compound; case; method; remark; result
bare TiSi2 (C54) (001); "reaction Ru(tmm)(CO)3 → Ru(tmm)(CO)2* + CO* (Ru(tmm)(CO)3 = tricarbonyl(trimethylenemethane)ruthenium) at a full inhibitor layer of aniline (bound by aniline → C6H6N* + H*; 4.5 per nm²), supercell area 1.57 nm², p_gas = 10 Pa"; transition-state theory on optB88-vdW//r2SCAN+rVV10; "not checked against measurements; from a constrained structure, not a true saddle; the inhibitors move aside, over an unknown barrier; the slab has a lower form; with estimated vibrations"; log10 of the rate constant of the reaction from the adsorbed state in s⁻¹ (250 °C) -35.6
bare Cu(111); "reaction [CH3S]* + Ru(EtCp)2 → EtCp* + [CH3S]Ru(EtCp) (Ru(EtCp)2 = bis(ethylcyclopentadienyl)ruthenium) at a full inhibitor layer of methanethiol (bound by MeSH → CH3S* + ½ H2; 6.1 per nm²), less one molecule per cell,, 1.48 nm² cell, gas at 10 Pa"; transition-state theory on rev-vdW-DF2//r2SCAN+rVV10; "not checked against measurements; a lower path may exist; from a constrained structure, not a true saddle; the products lie above the transition state; with estimated vibrations"; log10 of the rate constant of the reaction from the adsorbed state in s⁻¹ (250 °C) -12.6
OH-terminated amorphous TiO2 (4.1 groups/nm²) bearing Ru(dmbd)(CO)2* formed from Ru(dmbd)(CO)3 by CO elimination; reaction Ru(dmbd)(CO)2* + H2 → Ru(dmbd)(CO)(H2)* + CO, supercell area 1.46 nm², p_gas = 10 Pa; transition-state theory on HSE06-D3(BJ)//r2SCAN+rVV10; "not checked against measurements; one patch of a glass that a learned potential made; the ligand could probably leave far faster unaided; with estimated vibrations"; log10 of the rate constant of the reaction from the adsorbed state in s⁻¹ (250 °C) -2.9
amorphous SiO2 with 4.1×10¹⁴ OH/cm²; "reaction [C2H3O2]* + Hf(MeCp)2Me(OMe) → Me* + [C2H3O2]Hf(MeCp)2(OMe) (Hf(MeCp)2Me(OMe) = methoxo(methyl)bis(methylcyclopentadienyl)hafnium) at a full inhibitor layer of acetic acid (bound by AcOH + OH* → C2H3O2* + H2O; 3.4 per nm²), less one molecule per cell,, supercell area 1.45 nm², p_gas = 10 Pa"; transition-state theory on HSE06-D3(BJ)//r2SCAN+rVV10; "not checked against measurements; an unconfirmed saddle; one patch of a glass that a learned potential made; the slab has a lower form; with estimated vibrations"; log10 of the rate constant of the reaction from the adsorbed state in s⁻¹ (250 °C) -8.1
a-Si3N4 with 4.3 NH2/nm² and 4.3 NH/nm²; "reaction Mo(CO)6 → MoC6O6(NH2)* (in which the surface's Si-N bond parts, with what it took from the surface in brackets) at a full inhibitor layer of butylamine (bound by BuNH2 → C4H11N*; 1.7 per nm²), supercell area 1.16 nm², p_gas = 10 Pa"; transition-state theory on ωB97M-V//r2SCAN+rVV10; "not checked against measurements; its edge-sharing tetrahedra may be unusually reactive; one patch of a glass that a learned potential made; the slab has a lower form; with estimated vibrations"; log10 of the rate constant of the reaction from the adsorbed state in s⁻¹ (250 °C) -2.5
amorphous HfO2 with 6.7×10¹⁴ OH/cm²; "reaction O-[C3H7Cl2Si]* + HfCp(NMe2)3 → O-Hf(C5H5)(NMe2)2* + [C3H7Cl2Si]NMe2* (HfCp(NMe2)3 = (cyclopentadienyl)tris(dimethylamido)hafnium) at a full inhibitor layer of trichloro(propyl)silane (bound by Si(nPr)Cl3 + H* → SiC3H7Cl2* + HCl; 2.5 per nm²), less one molecule per cell,, supercell area 1.19 nm², p_gas = 10 Pa"; transition-state theory on HSE06-D3(BJ)//r2SCAN+rVV10; "not checked against measurements; one patch of a glass that a learned potential made; with estimated vibrations"; log10 of the rate constant of the reaction from the adsorbed state in s⁻¹ (250 °C) -13.1
amorphous InGaZnO4 with 6.9 OH per nm²; "reaction HfCl4 → HfCl4* (between the inhibitors) at a full inhibitor layer of (dimethylamino)trimethylsilane (bound by SiMe3(NMe2) + H* → SiC3H9* + C2H7N; 3.4 per nm²), less one molecule per cell,, 1.16 nm² cell, gas at 10 Pa"; transition-state theory on ωB97M-V//r2SCAN+rVV10; "not checked against measurements; from a constrained structure, not a true saddle; one patch of a glass that a learned potential made; the slab has a lower form; the top may be a constrained point on the way into the layer; with estimated vibrations"; log10 of the rate constant of the reaction from the adsorbed state in s⁻¹ (250 °C) 9.7
hydroxylated monoclinic ZrO2(-111), with 4.5 bridging OH per nm², carrying the product of Mo(CO)6 → Mo(CO)5* + CO; reaction Mo(CO)5* + H2 → Mo(CO)4(H2)* + CO, 1.33 nm² cell, gas at 10 Pa; transition-state theory on optB88-vdW//r2SCAN+rVV10; "not checked against measurements; the ligand could probably leave far faster unaided"; log10 of the rate constant of the reaction from the adsorbed state in s⁻¹ (250 °C) 3.0
amorphous Al2O3 with 7.2×10¹⁴ OH/cm²; "reaction MoCl5 → MoCl4* + Cl* at a full inhibitor layer of methanesulfonic acid (bound by MeSO3H + OH* → CH3SO3* + H2O; 3.6 per nm²), less one molecule per cell,, supercell area 1.11 nm², p_gas = 10 Pa"; transition-state theory on HSE06-D3(BJ)//r2SCAN+rVV10; "not checked against measurements; an unconfirmed saddle; one patch of a glass that a learned potential made; the slab has a lower form; with estimated vibrations"; log10 of the rate constant of the reaction from the adsorbed state in s⁻¹ (400 °C) 7.9
Cu2O(100) with 5.6 bridging OH per nm² (a model of copper's native oxide), carrying the product of O-H* + Ru(PhEt)(Et-chd) → O-Ru(PhEt)(Et-chd·H)*; reaction Ru(PhEt)(Et-chd·H)* + H2 → RuH(PhEt)* + Et-chd·H2, supercell area 1.43 nm², p_gas = 10 Pa; transition-state theory on HSE06-D3(BJ)//r2SCAN+rVV10; "not checked against measurements; a lower path may exist; a spin crossing wasn't calculated; an unconfirmed saddle; its electronic state is in doubt; the path was followed in a higher electronic state; the saddle may be that of another motion; with estimated vibrations"; log10 of the rate constant of the reaction from the adsorbed state in s⁻¹ (250 °C) 1.6
clean (0001) surface of ruthenium; "reaction Ru(tmm)(CO)3 → Ru(tmm)(CO)2* + CO* (Ru(tmm)(CO)3 = tricarbonyl(trimethylenemethane)ruthenium) at a full inhibitor layer of CF3COOH (bound by CF3COOH → C2O2F3* + ½ H2; 6.3 per nm²), supercell area 1.57 nm², p_gas = 10 Pa"; transition-state theory on optB88-vdW//r2SCAN+rVV10; "not checked against measurements; a structure isn't fully relaxed; a surface atom is drawn up, over an unknown barrier; from a constrained structure, not a true saddle; its electronic state is in doubt; other bonds change too; the inhibitors move aside, over an unknown barrier; the top may be a constrained point on the way into the layer; with estimated vibrations"; log10 of the rate constant of the reaction from the adsorbed state in s⁻¹ (250 °C) -42.5
clean (110) surface of tungsten; "reaction Hf(NMe2)4 → Hf(NMe2)3* + NMe2* (Hf(NMe2)4 = tetrakis(dimethylamido)hafnium) at a full inhibitor layer of methanethiol (bound by MeSH → CH3S* + ½ H2; 8.1 per nm²), less one molecule per cell,, supercell area 1.48 nm², p_gas = 10 Pa"; transition-state theory on rev-vdW-DF2//r2SCAN+rVV10; "not checked against measurements; a higher saddle may lie on the way; an unconfirmed saddle; the inhibitors move aside, over an unknown barrier; the reference layer relaxed to a lower form; with estimated vibrations"; log10 of the rate constant of the reaction from the adsorbed state in s⁻¹ (250 °C) -25.4